Computed values

When the reaction Ru(cymene)(chd·H)* + H2 → RuH(cymene)(chd·H)* + H* (with that H on an atom that held the fragment) on methylated amorphous SiO2 (a model of SiOCH), with 2.8 Si-CH3 and 1.4 OH per nm², carrying the product of O-H* + Ru(cymene)(chd) → O-Ru(cymene)(chd·H)* (slab cell with a surface area of 1.45 nm²) is calculated with r²SCAN+rVV10 (remark: not checked against measurements; a product has no bond to the surface, and might desorb; one patch of a glass that a learned potential made; other bonds change too; the slab may have a lower form), the reaction energy (from the separated reactants to the adsorbed products) is -0.58 eV. When the elementary step SiFI₃* + * → SiI₃* + F* on CoSi₂(111) with Si termination is calculated with rev-vdW-DF2 (remark: not checked against measurements), the reaction energy (each species adsorbed separately) is -0.77 eV. We ran rev-vdW-DF2 on the reaction CHCHCC* → C2H2* + C2* on Al/Ir-terminated IrAl(110) (remark: not checked against measurements) and found that its reaction energy (each species adsorbed separately) is -0.18 eV. We ran r²SCAN+rVV10//rev-vdW-DF2 on the reaction Al(CH2CHCH2)(C2H5)2* → Al(C2H5)2* + CH2CHCH2* on Al/Rh-terminated RhAl(110) (remark: this method puts whole depositions too far uphill) and found that its reaction energy (each species adsorbed separately) is -0.35 eV. When the reaction H2O* + O* → 2 OH* on Mo(321) is calculated with RPBE//rev-vdW-DF2 (remark: not checked against measurements), the reaction energy (each species adsorbed separately) is -1.00 eV. We ran RPBE//rev-vdW-DF2 on the reaction C2H4* → 2 CH2* on Si-terminated MnP-type RhSi(011) (axes b < a < c) (remark: not checked against measurements) and found that its reaction energy (each species adsorbed separately) is 0.75 eV. When the reaction O-H* + Mo(MeCp)(CO)2(NO) → O-Mo(CO)2(NO)* + MeCpH (Mo(MeCp)(CO)2(NO) = dicarbonyl(methylcyclopentadienyl)(nitrosyl)molybdenum) at a full inhibitor layer of acetic acid (bound by AcOH + OH* → C2H3O2* + H2O; 5.4 per nm²), less one molecule per cell, on amorphous Al₂O₃ surface bearing 7.2 OH groups per nm² (slab cell with a surface area of 1.11 nm²) is calculated with optB88-vdW//r²SCAN+rVV10 (remark: not checked against measurements; one patch of a glass that a learned potential made; the reference layer relaxed to a lower form; the slab has a lower form), the reaction energy (from the separated reactants to the adsorbed products) is 1.11 eV and the reaction energy (from the separated reactants to the separated products) is 1.77 eV. When the etch step *RhCl + *Cl → RhCl2(g) (the Rh is an adatom, and takes Cl from the terrace) on Rh(111) with 4.0 Cl/nm² on the terrace (A = 0.99 nm² per surface cell) is calculated with rev-vdW-DF2//r²SCAN+rVV10 (remark: not checked against measurements; its electronic state is in doubt; r2SCAN+rVV10's magnetism here may be an artefact; the open-shell product is less sure), the reaction energy (to the separated products) is 3.85 eV, the desorption energy of the gaseous product is 4.11 eV and the desorption energy of the gaseous product (from its lowest adsorbed form found) is 4.31 eV. When the reaction Ge (second layer) + Si (top layer) → Ge (top layer) + Si (second layer) (direct exchange between the top two layers; the two bonded atoms swap places directly, with no adatom or vacancy to help) on Cl-covered Si(001)-2×1, strained by −3.0% in its plane (2.22 nm² cell) is calculated with RPBE//r²SCAN+rVV10 (remark: not checked against measurements), the reaction energy is 0.28 eV. We ran optB88-vdW//rev-vdW-DF2 on the surface reaction Al(CH₃)₃* + ScCl₃* ⟶ Al(CH₃)₃Cl* + ScCl₂* on the Al/Sc-terminated Al₃Sc(111) slab (remark: this method puts whole depositions too far uphill; an adsorbate has partly split) and found that its reaction energy (each species adsorbed separately) is 1.04 eV. When the splitting of adsorbed SiCl into chlorine and silicon adatoms on the IrSi(011) face terminated by its silicon layer (axes chosen so that b < a < c) is calculated with optB88-vdW//rev-vdW-DF2 (remark: not checked against measurements), the reaction energy (each species adsorbed separately) is -0.20 eV. When the reaction MoO2Cl2 → MoO2Cl* + Cl* at a full inhibitor layer of trimethoxy(propyl)silane (bound by Si(nPr)(OMe)3 → SiC5H13O2* + CH2O* + ½ H2; 2.0 per nm²) on W (110), bare (slab cell with a surface area of 1.48 nm²) is calculated with r²SCAN+rVV10 (remark: not checked against measurements; the inhibitors move aside, over an unknown barrier), the reaction energy (from the separated reactants to the adsorbed products) is -2.45 eV. We ran optB88-vdW//r²SCAN+rVV10 on the reaction Mo(MeCp)(CO)2(NO) → O* + C8H7MoNO2* (Mo(MeCp)(CO)2(NO) = dicarbonyl(methylcyclopentadienyl)(nitrosyl)molybdenum) on Cu (111), bare (slab cell with a surface area of 0.88 nm²) (remark: not checked against measurements) and found that its reaction energy (from the separated reactants to the adsorbed products, with the surface annealed) is -1.67 eV. We ran RPBE//rev-vdW-DF2 on the decomposition of Si₃H₈* to SiH₃SiH₂SiH₂* + H* over silicon-terminated tetragonal MoSi₂(112) with preadsorbed oxygen (12.1 atoms/nm²) (lateral cell area: 1.24 nm²) (remark: not checked against measurements; the surface itself rearranges; the layer has a lower arrangement that the search missed; may include a further rebuilding of the surface) and found that its reaction energy (each species adsorbed separately) is -0.20 eV. When the reaction Ti-O + H2 → Ti-H + H-O of one molecule with one Ti-O bond in amorphous TiO2 (at one 1.82 Å bond picked for a low product, with the attacked Ti bonded to 5 O, and the leaving O to 2 Ti at an angle of 146° to the bond) is calculated with r²SCAN+rVV10 (remark: this method missed its lab check on reaction energies; a learned potential made the glass; other bonds change too; the search is unsure in glasses with a metal; reducing the cations instead may be far more favourable; the attacked bond doesn't fully break), the reaction energy (from the free gas and the empty glass, negative if favourable) is 0.45 eV. When the reaction [C2H5O]* + MoO2Cl2 → Cl* + [C2H5O]MoO2Cl at a full inhibitor layer of ethanol (bound by EtOH + OH* → C2H5O* + H2O; 5.9 per nm²) on amorphous HfO2 with 6.7 OH per nm² (1.19 nm² cell) is calculated with rev-vdW-DF2//r²SCAN+rVV10 (remark: not checked against measurements; one patch of a glass that a learned potential made), the reaction energy (from the separated reactants to the separated products) is -0.29 eV. When the reaction Al(CH3)3(g) + H* → Al(CH3)2* + CH4(g) (exchange with a surface group; the molecule's C atom bonds to the surface group's H atom, and the rest of the molecule stays on the surface) at a surface Al atom on H-terminated AlN(0001) (fractional H surface coverage 0.75, slab supercell with 1.00 nm² surface area per side) is calculated with rev-vdW-DF2//r²SCAN+rVV10 (remark: not checked against measurements; other bonds change too), the reaction energy (from the separated reactants to the separated products) is -1.75 eV, the reaction energy (from the separated reactants to the adsorbed products, before desorption) is -1.86 eV and the desorption energy of the gaseous product is 0.11 eV. We ran optB88-vdW//rev-vdW-DF2 on the reaction SiH2CH3* → CH3* + SiH2* on Si-terminated NiSi2(111) (remark: not checked against measurements) and found that its reaction energy (each species adsorbed separately) is 0.01 eV. When the ligand transfer O* + TiF4 → O-TiF3* + F*, which hands F to a top In atom (originally bonded to 5 O) on (111)-oriented bixbyite In₂O₃ with a clean surface (A = 1.78 nm² per surface cell) is calculated with ωB97M-V//r²SCAN+rVV10 (remark: not checked against measurements; the ligand ends on another atom), the reaction energy (from the separated reactants to the product) is -1.57 eV and the reaction energy (from the separated reactants to the product, at the best site found) is -2.08 eV. We ran rev-vdW-DF2 on the reaction CO2* → CO* + O* on Mo/N-terminated β-Mo2N(001) (remark: not checked against measurements) and found that its reaction energy (each species adsorbed separately) is -0.24 eV. When the reaction iPr-dad* → CH3CH(CH2)NCHCHNCH(CH3)CH3* + H* on Ni-terminated δ-Ni2Si(100) (axes b < a < c) (iPr-dad: 1,4-diisopropyl-1,4-diazabutadiene) is calculated with RPBE//rev-vdW-DF2 (remark: not checked against measurements), the reaction energy (each species adsorbed separately) is 0.62 eV. When the reaction C3H9Si* + H2O → C3H10OSi + H* at a full inhibitor layer of (dimethylamino)trimethylsilane (bound by SiMe3(NMe2) + H* → SiC3H9* + C2H7N; 2.7 per nm²) on amorphous MoO₃ with 4.1 OH/nm² (model of the native oxide on Mo) (slab cell with a surface area of 1.46 nm²) is calculated with HSE06-D3(BJ)//r²SCAN+rVV10 (remark: r2SCAN+rVV10 missed its lab check on layers' densities and losses; one patch of a glass that a learned potential made), the reaction energy (from the separated reactants to the adsorbed products) is -0.22 eV, the reaction energy (from the separated reactants to the separated products) is 0.59 eV and the desorption energy of the gaseous product is 0.82 eV. We ran optB88-vdW//rev-vdW-DF2 on the reaction H2* + Cl* → HCl* + H* on Al/Co-terminated CoAl(110) (remark: not checked against measurements) and found that its reaction energy (each species adsorbed separately) is 0.64 eV. When the reaction Zr-O + HCl → Zr-Cl + H-O of one molecule with one Zr-O bond in glassy ZrO₂ (single site chosen for a low-energy TS and product: bond length 1.94 Å, Zr under attack bound to 6 O, departing O bound to 2 Zr with a bond angle of 150°) is calculated with r²SCAN on r²SCAN+rVV10 geometries (remark: the same calculation in r2SCAN+rVV10 missed its lab check on reaction energies; a learned potential made the glass; other bonds change too; the search is unsure in glasses with a metal; the molecule falls apart with no barrier; includes a lasting rearrangement of the glass), the reaction energy (from the free gas and the empty glass, negative if favourable) is -0.30 eV. When the reaction Ir(EtCp)(cod)* + H* → Ir(cod)* + EtCpH* on Ir(111) (EtCpH: 1-ethylcyclopentadiene, cod: 1,5-cyclooctadiene) is calculated with RPBE//rev-vdW-DF2 (remark: this method puts whole depositions too far uphill), the reaction energy (each species adsorbed separately) is -1.40 eV. We ran HSE06-D3(BJ)//r²SCAN+rVV10 on the etch step Br2(g) → Br (on 1 O and 2 Sr) + Br (on 2 Sr) (Br2 breaking its Br-Br bond) on clean SrO-terminated (001) surface of tetragonal SrTiO₃ (A = 1.21 nm² per surface cell) (remark: not checked against measurements) and found that its reaction energy (from the separated reactants to the product) is -2.05 eV. We ran HSE06-D3(BJ)//r²SCAN+rVV10 on the reaction Ru(EtCp)2 → C14H17Ru* + H* (by C-H scission, and then H2O leaves to the gas; Ru(EtCp)2 = bis(ethylcyclopentadienyl)ruthenium) at a full inhibitor layer of (dimethylamino)trimethylsilane (bound by SiMe3(NMe2) + H* → SiC3H9* + C2H7N; 2.8 per nm²), less one molecule per cell, on Cu₂O(100) with 5.6 bridging OH per 100 Å² (model for the native oxide on copper) (slab cell with a surface area of 1.43 nm²) (remark: not checked against measurements) and found that its reaction energy (from the separated reactants to the adsorbed products) is 0.25 eV and its reaction energy (from the separated reactants to the separated products) is 0.73 eV. We ran rev-vdW-DF2//r²SCAN+rVV10 on the etch step (*Si)SiH2(OH) + H(g) → *Si• + SiH3(OH)(g) (H• breaking the last Si-Si back bond) on Si(111), with one H on each top Si atom (1.15 nm² cell) (remark: not checked against measurements; a state may be no true minimum) and found that its reaction energy (from the separated reactants to the adsorbed products, before desorption) is -1.24 eV and its desorption energy of the gaseous product is 0.26 eV. When the reaction WCl5 → WCl4* + Cl* at a full inhibitor layer of aniline (bound by aniline → C6H6N* + ½ H2; 4.5 per nm²) on clean TiN (100) facet (slab cell with a surface area of 1.78 nm²) is calculated with optB88-vdW//r²SCAN+rVV10 (remark: not checked against measurements), the reaction energy (from the separated reactants to the adsorbed products) is -0.38 eV. We ran RPBE//rev-vdW-DF2 on the reaction RuO3(OH)* → RuO3* + OH* on Ru(0001) (remark: this method puts whole depositions too far uphill) and found that its reaction energy (each species adsorbed separately) is -0.70 eV. When the elementary step CH₃CCH* → CH₃CC* + H* on the Si-terminated (011) surface of PtSi (axes b < a < c) is calculated with r²SCAN+rVV10//rev-vdW-DF2 (remark: not checked against measurements), the reaction energy (each species adsorbed separately) is 0.44 eV. When the reaction Si-C + HF → Si-F + H-C of one molecule with one Si-C bond in amorphous SiCN:H dielectric whose H atomic fraction is 21% (represented by Si₄₆N₃₂C₂₆H₂₈) (attack on Si bonded to 2 N and 2 C, cleaving one typical 1.91 Å bond to C that carries 1 H and 3 Si, at 97°, 112° and 127° to that bond) is calculated with r²SCAN+rVV10 (remark: this method missed its lab check on reaction energies; the glass is a bond-switching model; this glass's gap and easiest reactions may be those of defects), the reaction energy (from the free gas and the empty glass, negative if favourable) is 0.43 eV.